With r2SCAN, we obtain for Y4Cu2In5 [P2/m] a shear modulus G of 33.1 GPa, an elastic modulus (E) of 85.1 GPa, a Poisson's ratio σ of 0.29, a density of 6.67 g/cm³, a bulk modulus of 65.0 GPa and a Ranganathan–Ostoja-Starzewski anisotropy index of 1.1. Calculations on SrRhCuAs2 [I-4m2] with r2SCAN yield a shear modulus G of 25.1 GPa, an elastic modulus (E) of 64.9 GPa, a Poisson's ratio σ of 0.29, a density of 6.88 g/cm³, a bulk modulus of 40.2 GPa and a Ranganathan–Ostoja-Starzewski anisotropy index of 3.1. Calculations on Ca2CoPt3Si4 [P-4m2] with r2SCAN yield a shear modulus G of 51.9 GPa, an elastic modulus (E) of 138 GPa, a Poisson's ratio σ of 0.33, a density of 8.24 g/cm³, a bulk modulus of 130 GPa and a Ranganathan–Ostoja-Starzewski anisotropy index of 0.27. With r2SCAN+rVV10, we obtain for Pb2HgO2Cl2 [C2/m] a shear modulus G of 15.0 GPa, an elastic modulus (E) of 40.0 GPa, a Poisson's ratio σ of 0.34, a density of 7.92 g/cm³, a bulk modulus of 39.5 GPa and a Ranganathan–Ostoja-Starzewski anisotropy index of 0.99. Calculations on BaTiO3 [P2_1/m] with r2SCAN yield a shear modulus G of 22.9 GPa, an elastic modulus (E) of 60.4 GPa, a Poisson's ratio σ of 0.32, a density of 4.03 g/cm³, a bulk modulus of 54.3 GPa and a Ranganathan–Ostoja-Starzewski anisotropy index of 2.1. Experiment gives BaTiO3 (P4mm) a shear modulus of 37 GPa (298 K), a Young's modulus of 110 GPa (ceramic, poled), a Poisson's ratio of 0.3 (ceramic, poled, 5.55 g/cm3), a density of 5.9 g/cm³ (single crystal, given as specific gravity) and a bulk modulus of 161.92 GPa. With r2SCAN, we obtain for antiperovskite Co3InN a shear modulus G of 106 GPa, an elastic modulus (E) of 272 GPa, a Poisson's ratio σ of 0.29, a density of 9.10 g/cm³, a bulk modulus of 215 GPa and a Ranganathan–Ostoja-Starzewski anisotropy index of 0.02. Calculations on Na3Ca2TaO6 [Fddd] with r2SCAN yield a shear modulus G of 60.1 GPa, an elastic modulus (E) of 148 GPa, a Poisson's ratio σ of 0.23, a density of 4.65 g/cm³, a bulk modulus of 92.8 GPa and a Ranganathan–Ostoja-Starzewski anisotropy index of 0.26. With r2SCAN, we obtain for Li2In [Cmcm] a shear modulus G of 23.0 GPa, an elastic modulus (E) of 55.1 GPa, a Poisson's ratio σ of 0.20, a density of 3.83 g/cm³, a bulk modulus of 30.3 GPa and a Ranganathan–Ostoja-Starzewski anisotropy index of 3.2. With r2SCAN, we obtain for CoIn3 [P4_2/mnm] a shear modulus G of 47.9 GPa, an elastic modulus (E) of 121 GPa, a Poisson's ratio σ of 0.26, a density of 8.17 g/cm³, a bulk modulus of 82.8 GPa and a Ranganathan–Ostoja-Starzewski anisotropy index of 0.17. With r2SCAN, we obtain for Hf3Cu4Ga2 [P-62m] a shear modulus G of 63.6 GPa, an elastic modulus (E) of 167 GPa, a Poisson's ratio σ of 0.31, a density of 11 g/cm³, a bulk modulus of 146 GPa and a Ranganathan–Ostoja-Starzewski anisotropy index of 2.1. With r2SCAN, we obtain for NbNiAl [Imma] a shear modulus G of 121 GPa, an elastic modulus (E) of 299 GPa, a Poisson's ratio σ of 0.24, a density of 7.06 g/cm³, a bulk modulus of 188 GPa and a Ranganathan–Ostoja-Starzewski anisotropy index of 0.08. With r2SCAN+rVV10, we obtain for AuScTe2 [Amm2] a shear modulus G of 34.0 GPa, an elastic modulus (E) of 87.2 GPa, a Poisson's ratio σ of 0.28, a density of 8.24 g/cm³, a bulk modulus of 61.0 GPa and a Ranganathan–Ostoja-Starzewski anisotropy index of 1.2. Calculations on Sc2IrAu [P4/mmm] with r2SCAN yield a shear modulus G of 49.3 GPa, an elastic modulus (E) of 132 GPa, a Poisson's ratio σ of 0.34, a density of 11.1 g/cm³, a bulk modulus of 140 GPa and a Ranganathan–Ostoja-Starzewski anisotropy index of 0.54. With r2SCAN, we obtain for ZnGaAl14 [Amm2] a shear modulus G of 35.2 GPa, an elastic modulus (E) of 93.3 GPa, a Poisson's ratio σ of 0.33, a density of 3.34 g/cm³, a bulk modulus of 88.8 GPa and a Ranganathan–Ostoja-Starzewski anisotropy index of 0.07. With r2SCAN, we obtain for RhIrO4 [Cmmm] a shear modulus G of 107 GPa, an elastic modulus (E) of 284 GPa, a Poisson's ratio σ of 0.33, a density of 9.46 g/cm³, a bulk modulus of 272 GPa and a Ranganathan–Ostoja-Starzewski anisotropy index of 3.1. With r2SCAN, we obtain for Ti2Pt3Zn2 [R-3m] a shear modulus G of 29.4 GPa, an elastic modulus (E) of 83.1 GPa, a Poisson's ratio σ of 0.41, a density of 12 g/cm³, a bulk modulus of 160 GPa and a Ranganathan–Ostoja-Starzewski anisotropy index of 12.